Relaxed structures from a DFT study of Be on Ga's site next to a vacancy of As in InGaAs2 (P-4m2); In and Ga in alternate (001) planes (the real alloy is mostly random)

They can include metastable forms, forms that only their symmetry keeps from distorting, and reference structures, such as a clean host or a free molecule. Many lattices were held, and may come from another functional. Learned potentials proposed many of the starting structures, and made any amorphous part.

A supercell with the defect (31 As, 1 Be, 15 Ga and 16 In atoms, charge +2), relaxed in r2SCAN:
63
Lattice="8.306 -8.306 0 8.306 8.306 0 0 0 11.8449" pbc="T T T"
In 7.929 -4.153 0.296
In 4.533 4.154 0.298
As 8.313 -6.323 1.61
As 4.152 -2.066 1.589
As 8.323 -1.995 1.631
As 12.442 -1.993 1.632
As 4.146 1.983 1.611
As 8.301 2.098 1.602
As 12.463 2.1 1.602
As 8.306 6.24 1.589
Ga 6.207 -2.078 2.987
Ga 10.383 -2.09 3.012
Ga 2.076 2.044 2.992
Ga 6.246 2.055 2.986
Ga 10.382 2.083 2.955
Ga 14.519 2.054 2.986
Ga 6.252 6.228 2.988
Ga 10.382 6.208 2.957
As 6.25 -4.169 4.333
As 10.383 -4.181 4.311
As 2.076 -0.031 4.331
As 6.212 -0.009 4.347
As 10.382 0.008 4.322
As 14.553 -0.008 4.347
As 6.208 4.137 4.334
As 10.382 4.142 4.324
In 8.339 -4.229 5.927
In 4.159 -4.146 5.908
In 8.301 0.035 5.906
In 12.464 0.034 5.906
In 4.12 4.076 5.928
In 8.299 4.161 5.908
In 8.32 -8.283 5.954
In 4.139 0.022 5.953
As 4.155 -2.086 7.515
As 8.29 -2.099 7.481
As 12.476 -2.1 7.482
As 8.282 2.092 7.519
As 12.483 2.091 7.519
As 8.303 6.22 7.516
As 8.429 -6.233 7.6
As 4.031 2.072 7.6
Ga 10.382 -1.594 8.566
Be 2.077 1.55 8.556
Ga 6.168 2.007 8.839
Ga 14.599 2.008 8.838
Ga 6.221 -2.064 8.875
Ga 14.545 -2.064 8.876
Ga 10.383 2.132 8.853
Ga 10.382 6.211 8.882
As 6.258 -4.187 10.184
As 2.077 0.014 10.156
As 6.226 -0.022 10.237
As 14.539 -0.021 10.237
As 6.202 4.119 10.184
As 10.383 4.158 10.246
As 10.382 0.091 10.283
In 4.159 -4.138 11.836
In 4.119 -0.035 11.771
In 8.269 0.051 11.835
In 12.495 0.053 11.834
In 8.301 4.168 11.836
In 8.34 8.27 11.771

A supercell with the defect (31 As, 1 Be, 15 Ga and 16 In atoms, charge +2), relaxed in HSE06:
63
Lattice="8.306 -8.306 0 8.306 8.306 0 0 0 11.8449" pbc="T T T"
In 7.916 -4.154 0.308
In 4.546 4.153 0.31
As 8.313 -6.325 1.608
As 4.153 -2.066 1.582
As 8.322 -1.995 1.63
As 12.444 -1.994 1.631
As 4.146 1.981 1.608
As 8.301 2.096 1.597
As 12.464 2.096 1.597
As 8.307 6.239 1.583
Ga 6.206 -2.075 2.989
Ga 10.383 -2.086 3.014
Ga 2.076 2.048 2.992
Ga 6.245 2.054 2.987
Ga 10.382 2.083 2.954
Ga 14.52 2.054 2.987
Ga 6.254 6.231 2.989
Ga 10.383 6.21 2.955
As 6.251 -4.168 4.338
As 10.382 -4.177 4.315
As 2.077 -0.029 4.335
As 10.382 0.011 4.327
As 6.208 4.138 4.338
As 10.382 4.143 4.326
As 6.21 -0.007 4.353
As 14.555 -0.007 4.353
In 8.34 -4.232 5.927
In 4.159 -4.148 5.908
In 8.299 0.034 5.906
In 12.466 0.033 5.905
In 4.119 4.074 5.927
In 8.3 4.158 5.908
In 8.321 -8.287 5.954
In 4.138 0.019 5.954
As 4.155 -2.088 7.512
As 8.285 -2.1 7.475
As 12.479 -2.1 7.475
As 8.282 2.091 7.517
As 12.483 2.09 7.517
As 8.304 6.218 7.512
As 8.43 -6.236 7.594
As 4.028 2.07 7.594
Ga 10.382 -1.585 8.556
Be 2.076 1.548 8.551
Ga 6.166 2.01 8.838
Ga 14.599 2.01 8.838
Ga 6.22 -2.065 8.878
Ga 14.545 -2.064 8.878
Ga 10.383 2.132 8.856
Ga 10.382 6.216 8.882
As 6.257 -4.186 10.191
As 2.077 0.021 10.158
As 6.225 -0.019 10.239
As 14.541 -0.019 10.239
As 6.203 4.12 10.191
As 10.383 4.161 10.25
As 10.383 0.09 10.289
In 4.156 -4.141 11.835
In 4.12 -0.036 11.768
In 8.267 0.047 11.834
In 12.499 0.047 11.834
In 8.303 4.165 11.835
In 8.34 8.27 11.769

A supercell with the defect (31 As, 1 Be, 15 Ga and 16 In atoms, charge +2), relaxed in PBEsol:
63
Lattice="8.306 -8.306 0 8.306 8.306 0 0 0 11.8449" pbc="T T T"
In 7.906 -4.145 0.313
In 4.558 4.164 0.316
As 8.308 -6.328 1.61
As 4.152 -2.063 1.589
As 8.32 -1.981 1.638
As 12.445 -1.978 1.64
As 4.151 1.979 1.61
As 8.302 2.105 1.604
As 12.463 2.105 1.603
As 8.307 6.243 1.589
Ga 6.207 -2.076 2.988
Ga 10.382 -2.089 3.017
Ga 2.077 2.041 2.987
Ga 6.245 2.05 2.986
Ga 10.382 2.082 2.955
Ga 14.519 2.051 2.986
Ga 6.252 6.231 2.989
Ga 10.382 6.206 2.956
As 6.248 -4.17 4.332
As 10.383 -4.185 4.309
As 2.077 -0.033 4.332
As 10.382 0.011 4.326
As 6.211 4.136 4.332
As 10.382 4.142 4.325
As 6.21 -0.008 4.355
As 14.555 -0.007 4.355
In 8.337 -4.23 5.92
In 4.159 -4.143 5.907
In 8.301 0.037 5.91
In 12.463 0.037 5.91
In 4.121 4.076 5.921
In 8.299 4.163 5.907
In 8.324 -8.281 5.956
In 4.136 0.024 5.957
As 4.153 -2.085 7.516
As 8.283 -2.101 7.473
As 12.481 -2.101 7.473
As 8.282 2.097 7.52
As 12.483 2.097 7.519
As 8.307 6.221 7.515
As 8.43 -6.229 7.598
As 4.029 2.076 7.598
Be 2.077 1.543 8.546
Ga 10.382 -1.588 8.555
Ga 6.166 2 8.834
Ga 14.598 2 8.834
Ga 6.22 -2.07 8.875
Ga 10.382 2.126 8.854
Ga 6.24 6.236 8.874
Ga 10.382 6.204 8.883
As 2.076 0.008 10.149
As 6.255 -4.195 10.179
As 6.226 -0.025 10.237
As 14.54 -0.025 10.236
As 6.206 4.112 10.179
As 10.383 4.153 10.248
As 10.383 0.092 10.285
In 4.162 -4.136 11.833
In 0.036 -0.037 11.766
In 4.117 -0.036 11.766
In 8.269 0.059 11.834
In 12.497 0.06 11.833
In 8.298 4.17 11.833

A supercell with the defect (31 As, 1 Be, 15 Ga and 16 In atoms, charge +2), relaxed in RPBE:
63
Lattice="8.306 -8.306 0 8.306 8.306 0 0 0 11.8449" pbc="T T T"
In 7.998 -4.143 0.26
In 4.463 4.16 0.262
As 8.323 -6.322 1.599
As 4.154 -2.062 1.589
As 8.333 -1.981 1.624
As 12.432 -1.982 1.624
As 4.137 1.981 1.599
As 8.3 2.114 1.605
As 12.466 2.113 1.605
As 8.305 6.245 1.588
Ga 6.215 -2.081 2.981
Ga 10.383 -2.082 3.016
Ga 2.077 2.033 2.988
Ga 6.238 2.054 2.978
Ga 10.383 2.081 2.956
Ga 14.528 2.054 2.977
Ga 6.244 6.226 2.981
Ga 10.382 6.206 2.956
As 6.252 -4.172 4.329
As 10.382 -4.185 4.299
As 2.076 -0.035 4.338
As 10.383 0.012 4.332
As 6.205 4.134 4.33
As 10.382 4.141 4.325
As 6.209 -0.009 4.353
As 14.557 -0.008 4.352
In 8.342 -4.235 5.917
In 4.16 -4.142 5.907
In 8.302 0.027 5.921
In 12.464 0.028 5.921
In 4.116 4.071 5.919
In 8.297 4.164 5.906
In 8.324 -8.266 5.97
In 4.135 0.04 5.969
As 4.153 -2.083 7.517
As 8.285 -2.12 7.484
As 12.48 -2.119 7.485
As 8.28 2.096 7.523
As 12.484 2.095 7.523
As 8.305 6.223 7.517
As 8.449 -6.211 7.622
As 4.01 2.094 7.622
Ga 10.382 -1.647 8.596
Be 2.077 1.574 8.568
Ga 6.163 1.998 8.833
Ga 14.603 1.998 8.833
Ga 6.22 -2.077 8.876
Ga 10.382 2.12 8.86
Ga 6.239 6.23 8.876
Ga 10.382 6.219 8.886
As 2.076 0.041 10.146
As 6.279 -4.199 10.177
As 6.226 -0.029 10.234
As 14.539 -0.028 10.234
As 6.181 4.107 10.177
As 10.382 0.074 10.292
As 10.383 4.159 10.252
In 4.179 -4.13 11.827
In 0.038 -0.033 11.764
In 4.115 -0.037 11.763
In 8.267 0.07 11.836
In 12.498 0.069 11.836
In 8.28 4.177 11.827
